Computed values

Ru (#194), freestanding 0.64-nm-thick (0001)-oriented thin film, 3 atomic layers, 300 K, current along [11-20]
functional: PBEsol + non-self-consistent spin-orbit coupling on rescaled r2SCAN geometries
remark: not checked against measurements
ballistic conductance per width (Fermi level shifted by -0.2 eV): 12.0 G₀/nm
ballistic conductance per width (Fermi level shifted by -0.1 eV): 12.8 G₀/nm
ballistic conductance per width (Fermi level shifted by +0.1 eV): 13.8 G₀/nm
ballistic conductance per width (Fermi level shifted by +0.2 eV): 14.1 G₀/nm

RuAl (#221), freestanding 3.01-nm-thick (111)-oriented thin film, 35 atomic layers, both faces Al-terminated, 300 K, current along [10-1]
functional: PBEsol on rescaled r2SCAN geometries
remark: not checked against measurements
ballistic conductance per width (Fermi level shifted by -0.2 eV): 39.6 G₀/nm
ballistic conductance per width (Fermi level shifted by -0.1 eV): 36.0 G₀/nm
ballistic conductance per width (Fermi level shifted by +0.1 eV): 32.8 G₀/nm
ballistic conductance per width (Fermi level shifted by +0.2 eV): 28.0 G₀/nm

Rh (#225), freestanding 1.1-nm-thick (111)-oriented thin film, 5 atomic layers, with 8 Cl atoms/nm² adsorbed in an ordered layer on the top face, 300 K, current along [10-1]
functional: r2SCAN
remark: not checked against measurements; the adsorbed atoms are so close that they probably repel and overlap
ballistic conductance per width (Fermi level shifted by -0.2 eV): 23.0 G₀/nm
ballistic conductance per width (Fermi level shifted by -0.1 eV): 22.2 G₀/nm
ballistic conductance per width (Fermi level shifted by +0.1 eV): 20.6 G₀/nm
ballistic conductance per width (Fermi level shifted by +0.2 eV): 20.6 G₀/nm

CoAl (Pm-3m), free-standing 1 nm thick (110) film, 5 atomic layers, 300 K, current along [1-10]
functional: r2SCAN on rescaled PBEsol geometries
remark: not checked against measurements
ballistic conductance per width: 6.59 G₀/nm
ballistic conductance per cross-sectional area: 0.512 ×10¹⁵ S/m²
ratio to the bulk's ballistic conductance per area: 1.35
ratio to the bulk's conductivity (at the same constant relaxation time): 1.03

CoSi₂ (#225), freestanding 0.71-nm-thick (100)-oriented thin film, 5 atomic layers, both faces Si-terminated, 300 K, current along [011]
functional: r2SCAN
remark: not checked against measurements
ballistic conductance per width: 7.17 G₀/nm
ballistic conductance per cross-sectional area: 0.784 ×10¹⁵ S/m²
ratio to the bulk's ballistic conductance per area: 0.982
ratio to the bulk's conductivity (at the same constant relaxation time): 0.876

MoP (P-6m2), free-standing 4.93 nm thick (0001) film, 31 atomic layers, both faces Mo-terminated, 300 K, current along [1-100]
functional: PBEsol on rescaled r2SCAN geometries
remark: not checked against measurements
ballistic conductance per width (Fermi level shifted by -0.2 eV): 38.3 G₀/nm
ballistic conductance per width (Fermi level shifted by -0.1 eV): 38.8 G₀/nm
ballistic conductance per width (Fermi level shifted by +0.1 eV): 36.7 G₀/nm
ballistic conductance per width (Fermi level shifted by +0.2 eV): 35.8 G₀/nm

CuAl2 (I4/mcm), free-standing 1.98 nm thick (110) film, 19 atomic layers, both faces Al-terminated and cut 0.77 Å above the next Cu layer, 300 K, current along [001]
functional: RPBE on rescaled r2SCAN geometries
remark: not checked against measurements
ballistic conductance per width (Fermi level shifted by -0.2 eV): 25.1 G₀/nm
ballistic conductance per width (Fermi level shifted by -0.1 eV): 25.7 G₀/nm
ballistic conductance per width (Fermi level shifted by +0.1 eV): 27.0 G₀/nm
ballistic conductance per width (Fermi level shifted by +0.2 eV): 26.0 G₀/nm

Ta (#229), freestanding 0.66-nm-thick (100)-oriented thin film, 4 atomic layers, 300 K, current along [001]
functional: r2SCAN
remark: not checked against measurements
ballistic conductance per width: 5.91 G₀/nm
ballistic conductance per cross-sectional area: 0.692 ×10¹⁵ S/m²
ratio to the bulk's ballistic conductance per area: 0.393
ratio to the bulk's conductivity (at the same constant relaxation time): 0.259

Au (#225), freestanding 4.05-nm-thick (111)-oriented thin film, 17 atomic layers, 300 K, current along [10-1]
functional: PBEsol on rescaled r2SCAN geometries
remark: not checked against measurements
ballistic conductance per width (Fermi level shifted by -0.2 eV): 46.0 G₀/nm
ballistic conductance per width (Fermi level shifted by -0.1 eV): 46.5 G₀/nm
ballistic conductance per width (Fermi level shifted by +0.1 eV): 47.3 G₀/nm
ballistic conductance per width (Fermi level shifted by +0.2 eV): 47.8 G₀/nm

Os (P63/mmc), free-standing 0.43 nm thick (0001) film, 2 atomic layers, 300 K, current along [11-20]
functional: r2SCAN
remark: not checked against measurements
ballistic conductance per width (Fermi level shifted by -0.2 eV): 7.90 G₀/nm
ballistic conductance per width (Fermi level shifted by -0.1 eV): 8.09 G₀/nm
ballistic conductance per width (Fermi level shifted by +0.1 eV): 9.86 G₀/nm
ballistic conductance per width (Fermi level shifted by +0.2 eV): 10.4 G₀/nm

Mo (#229), freestanding 0.67-nm-thick (110)-oriented thin film, 3 atomic layers, 300 K, current along [001]
functional: PBEsol on rescaled r2SCAN geometries
remark: not checked against measurements
ballistic conductance per width (Fermi level shifted by -0.2 eV): 15.4 G₀/nm
ballistic conductance per width (Fermi level shifted by -0.1 eV): 14.0 G₀/nm
ballistic conductance per width (Fermi level shifted by +0.1 eV): 13.9 G₀/nm
ballistic conductance per width (Fermi level shifted by +0.2 eV): 14.8 G₀/nm

Ir (#225), freestanding 1.11-nm-thick (111)-oriented thin film, 5 atomic layers, with 7.8 Cl atoms/nm² adsorbed in an ordered layer on the top face, 300 K, current along [10-1]
functional: r2SCAN
remark: not checked against measurements; the adsorbed atoms are so close that they probably repel and overlap
ballistic conductance per width: 21.4 G₀/nm
ballistic conductance per cross-sectional area: 1.49 ×10¹⁵ S/m²
ratio to the bulk's ballistic conductance per area: 0.742
ratio to the bulk's conductivity (at the same constant relaxation time): 0.488

TaP (#109), freestanding 2.28-nm-thick (001)-oriented thin film, 16 atomic layers, unlike faces with the top one Ta-terminated, 300 K, current along the more conductive in-plane <100> axis
functional: RPBE on rescaled r2SCAN geometries
remark: not checked against measurements; functionals differ widely on its moments
ballistic conductance per width: 8.68 G₀/nm
ballistic conductance per cross-sectional area: 0.293 ×10¹⁵ S/m²
ratio to the bulk's ballistic conductance per area: 5.81
ratio to the bulk's conductivity (at the same constant relaxation time): 4.54
share of the ballistic conductance in the majority spin channel: 53 %

TiSi2 (Fddd), free-standing 0.43 nm thick (001) film, with a the shortest axis and c the longest, 2 atomic layers, 300 K, current along [100]
functional: RPBE on rescaled r2SCAN geometries
remark: not checked against measurements
ballistic conductance per width (Fermi level shifted by -0.2 eV): 3.66 G₀/nm
ballistic conductance per width (Fermi level shifted by -0.1 eV): 4.19 G₀/nm
ballistic conductance per width (Fermi level shifted by +0.1 eV): 4.38 G₀/nm
ballistic conductance per width (Fermi level shifted by +0.2 eV): 4.28 G₀/nm

RhAl (#221), freestanding 1.47-nm-thick (110)-oriented thin film, 7 atomic layers, 300 K, current along [1-10]
functional: PBEsol on rescaled r2SCAN geometries
remark: not checked against measurements
ballistic conductance per width: 6.71 G₀/nm
ballistic conductance per cross-sectional area: 0.353 ×10¹⁵ S/m²
ratio to the bulk's ballistic conductance per area: 0.836
ratio to the bulk's conductivity (at the same constant relaxation time): 0.783

MoSi₂ (#139), freestanding 1.81-nm-thick (110)-oriented thin film, 8 atomic layers, with 5.6 O atoms/nm² adsorbed in an ordered layer on the top face, 300 K, current along [1-1-1]
functional: r2SCAN
remark: not checked against measurements
ballistic conductance per width (Fermi level shifted by -0.2 eV): 4.54 G₀/nm
ballistic conductance per width (Fermi level shifted by -0.1 eV): 4.18 G₀/nm
ballistic conductance per width (Fermi level shifted by +0.1 eV): 6.23 G₀/nm
ballistic conductance per width (Fermi level shifted by +0.2 eV): 6.54 G₀/nm

WSi₂ (#139), freestanding 1.95-nm-thick (001)-oriented thin film, 15 atomic layers, both faces Si-terminated and cut 1.29 Å above the next W layer, 300 K, current along [010]
functional: PBEsol on rescaled r2SCAN geometries
remark: not checked against measurements
ballistic conductance per width: 6.57 G₀/nm
ballistic conductance per cross-sectional area: 0.261 ×10¹⁵ S/m²
ratio to the bulk's ballistic conductance per area: 1.92
ratio to the bulk's conductivity (at the same constant relaxation time): 1.39

NiAl (#221), freestanding 0.72-nm-thick (100)-oriented thin film, 5 atomic layers, both faces Al-terminated, with 6.1 N atoms/nm² adsorbed in an ordered layer on the top face, 300 K, current along [010]
functional: PBEsol on rescaled r2SCAN geometries
remark: not checked against measurements
ballistic conductance per width: 7.63 G₀/nm
ballistic conductance per cross-sectional area: 0.826 ×10¹⁵ S/m²
ratio to the bulk's ballistic conductance per area: 0.831
ratio to the bulk's conductivity (at the same constant relaxation time): 0.689

IrAl (#221), freestanding 1.82-nm-thick (111)-oriented thin film, 21 atomic layers, both faces Al-terminated, 300 K, current along [1-21]
functional: PBEsol + non-self-consistent spin-orbit coupling on rescaled r2SCAN geometries
remark: not checked against measurements
ballistic conductance per width: 8.87 G₀/nm
ballistic conductance per cross-sectional area: 0.379 ×10¹⁵ S/m²
ratio to the bulk's ballistic conductance per area: 1.22
ratio to the bulk's conductivity (at the same constant relaxation time): 0.982

Cu (Fm-3m), free-standing 0.72 nm thick (100) film, 4 atomic layers, 300 K, current along [001]
functional: r2SCAN
remark: not checked against measurements
ballistic conductance per width (Fermi level shifted by -0.2 eV): 9.40 G₀/nm
ballistic conductance per width (Fermi level shifted by -0.1 eV): 9.75 G₀/nm
ballistic conductance per width (Fermi level shifted by +0.1 eV): 10.7 G₀/nm
ballistic conductance per width (Fermi level shifted by +0.2 eV): 11.1 G₀/nm

TiN (Fm-3m), free-standing 1.91 nm thick (100) film, 9 atomic layers, 300 K, current along [011]
functional: r2SCAN
remark: not checked against measurements
ballistic conductance per width: 29.5 G₀/nm
ballistic conductance per cross-sectional area: 1.20 ×10¹⁵ S/m²
ratio to the bulk's ballistic conductance per area: 0.955
ratio to the bulk's conductivity (at the same constant relaxation time): 0.930

Al3Sc (Pm-3m), free-standing 1.89 nm thick (111) film, 8 atomic layers, with 3.5 N atoms/nm² adsorbed in an ordered layer on the top face, 300 K, current along [10-1]
functional: PBEsol on rescaled r2SCAN geometries
remark: not checked against measurements
ballistic conductance per width: 8.39 G₀/nm
ballistic conductance per cross-sectional area: 0.345 ×10¹⁵ S/m²
ratio to the bulk's ballistic conductance per area: 0.599
ratio to the bulk's conductivity (at the same constant relaxation time): 0.323
ratio to the clean film's ballistic conductance (along the same crystal direction): 0.914

RuSi (#221), freestanding 1.24-nm-thick (110)-oriented thin film, 6 atomic layers, 300 K, current along [1-10]
functional: PBEsol + non-self-consistent spin-orbit coupling on rescaled r2SCAN geometries
remark: not checked against measurements
ballistic conductance per width (Fermi level shifted by -0.2 eV): 8.75 G₀/nm
ballistic conductance per width (Fermi level shifted by -0.1 eV): 7.94 G₀/nm
ballistic conductance per width (Fermi level shifted by +0.1 eV): 6.48 G₀/nm
ballistic conductance per width (Fermi level shifted by +0.2 eV): 5.89 G₀/nm

NiSi (Pnma), free-standing 0.67 nm thick (010) film, 4 atomic layers, with 3.5 H atoms/nm² adsorbed in an ordered layer on the top face, 300 K, current along [100]
functional: PBEsol on rescaled r2SCAN geometries
remark: not checked against measurements
ballistic conductance per width (Fermi level shifted by -0.2 eV): 3.40 G₀/nm
ballistic conductance per width (Fermi level shifted by -0.1 eV): 3.84 G₀/nm
ballistic conductance per width (Fermi level shifted by +0.1 eV): 4.13 G₀/nm
ballistic conductance per width (Fermi level shifted by +0.2 eV): 5.04 G₀/nm